Simulation summary

## InGa3N4 (Pm)
PBE results
lowest optical phonon at the zone centre (negative if imaginary): 102.3 cm⁻¹

## ScBiO2Te (I4mm), -2% biaxial strain in the (110) plane
PBEsol results
lowest optical phonon at the zone centre (negative if imaginary): 59.67 cm⁻¹

## InGaSeTe (R3m), (0001) in-plane biaxial strain of +2.4%, no out-of-plane cell relaxation
PBE+D3(BJ) results
lowest optical phonon at the zone centre (negative if imaginary): 39.89 cm⁻¹

## bismuth telluride (Bi2Te3), two-dimensional crystal, biaxial strain ε∥ = -1%
PET-OMat-S+D3(BJ) (machine-learned potential) results
lowest optical phonon at the zone centre (negative if imaginary): 34.88 cm⁻¹

## L10 iron platinum (P4/mmm), under biaxial strain of +1% in the (001) plane
SevenNet-0 (machine-learned potential) results
lowest optical phonon at the zone centre (negative if imaginary): 100.7 cm⁻¹

## PbSnCTe (R3m)
LDA results
lowest optical phonon at the zone centre (negative if imaginary): 30.34 cm⁻¹

## Ga3Al2Sb3As2 (R3m)
MACE-MPA-0 (machine-learned potential) results
lowest optical phonon at the zone centre (negative if imaginary): 33.90 cm⁻¹

## CdSiN2 (R3m)
PBEsol results
lowest optical phonon at the zone centre (negative if imaginary): 114.5 cm⁻¹

## rutile TiO2 (P42/mnm), +2.25% biaxial strain in the (001) plane
r2SCAN results
lowest optical phonon at the zone centre (negative if imaginary): 19.46 cm⁻¹

## MgCdTe2 (R3m), (0001) in-plane biaxial strain of +1.5%, no out-of-plane cell relaxation
PBEsol results
lowest optical phonon at the zone centre (negative if imaginary): 33.83 cm⁻¹

## VSeS (P-6m2), in the unit cell of WSeS
PBE+D3(BJ) results
lowest optical phonon at the zone centre (negative if imaginary): 15.78 cm⁻¹

## FeSi-type RuSi (P213)
PBE results
lowest optical phonon at the zone centre (negative if imaginary): 158.1 cm⁻¹

## strontium magnesium fluoride (SrMgF4) (R-3m)
PBE results
lowest optical phonon at the zone centre (negative if imaginary): -115.2 cm⁻¹

## MgGaSe2I (P2/m)
PET-OMat-S+D3(BJ) (machine-learned potential) results
lowest optical phonon at the zone centre (negative if imaginary): 43.87 cm⁻¹

## In4YB3N8 (P3m1)
MACE-MPA-0 (machine-learned potential) results
lowest optical phonon at the zone centre (negative if imaginary): -377.5 cm⁻¹

## Au3Bi2 (P-3m1)
PET-OMAD-S (machine-learned potential) results
remark: doubtful: it relaxed to a cell whose proportions differ from the given one's by over 8%
lowest optical phonon at the zone centre (negative if imaginary): 51.94 cm⁻¹

## nickel monosilicide (NiSi) (Pmmn), (001) in-plane biaxial strain of +1.5%, no out-of-plane cell relaxation
PBE results
lowest optical phonon at the zone centre (negative if imaginary): 164.9 cm⁻¹

## Hf2P2S (P-3m1)
PBE results
lowest optical phonon at the zone centre (negative if imaginary): 53.79 cm⁻¹

## Ge3Si5 (Amm2), +4.5% biaxial strain in the (001) plane, other dimensions held
Tersoff (force field) results
lowest optical phonon at the zone centre (negative if imaginary): 122.2 cm⁻¹

## Hf2RuN3 (P-3m1)
SevenNet-l3i5 (machine-learned potential) results
lowest optical phonon at the zone centre (negative if imaginary): -274.9 cm⁻¹

## Ti2N2FBr, sheet, +1% biaxial strain in its plane
PET-OMat-S (machine-learned potential) results
lowest optical phonon at the zone centre (negative if imaginary): -122.9 cm⁻¹

## CdZnSSe (R3m), (0001) in-plane biaxial strain of +1%, no out-of-plane cell relaxation
PET-OMat-S (machine-learned potential) results
lowest optical phonon at the zone centre (negative if imaginary): 49.06 cm⁻¹

## AuAgZn2 (Fm-3m), under biaxial strain of +2.4% in the (001) plane
SevenNet-l3i5 (machine-learned potential) results
lowest optical phonon at the zone centre (negative if imaginary): 76.56 cm⁻¹

## platinum ditelluride (PtTe2) (P-3m1)
vdW-DF-cx results
lowest optical phonon at the zone centre (negative if imaginary): 100.3 cm⁻¹

## Si2CGe (P3m1)
LDA results
lowest optical phonon at the zone centre (negative if imaginary): 115.2 cm⁻¹

## SnGe4SSe4 (C2/m)
PET-OMAD-S (machine-learned potential) results
lowest optical phonon at the zone centre (negative if imaginary): -76.81 cm⁻¹

## Ba2TiSnO6 (Fm-3m), external pressure of 6 GPa
rigid-ion Morse (force field) results
lowest optical phonon at the zone centre (negative if imaginary): 131.8 cm⁻¹

## ZnTe (P63mc)
Stillinger-Weber (force field) results
lowest optical phonon at the zone centre (negative if imaginary): 39.88 cm⁻¹

## cesium niobate (CsNbO3) (Amm2)
PBEsol results
lowest optical phonon at the zone centre (negative if imaginary): 101.1 cm⁻¹
mean electronic relative permittivity: 3.932
long-wavelength refractive index (mean over directions): 1.983

## WZ gallium arsenide
PBEsol+D3 results
lowest optical phonon at the zone centre (negative if imaginary): 51.84 cm⁻¹

## Ba2ZrSnO6 (Fm-3m), external pressure of 6 GPa
MACE-MPA-0 (machine-learned potential) results
lowest optical phonon at the zone centre (negative if imaginary): 20.94 cm⁻¹

## SrHfP2 (R-3m), external pressure of 1.5 GPa
revPBE results
lowest optical phonon at the zone centre (negative if imaginary): 100.7 cm⁻¹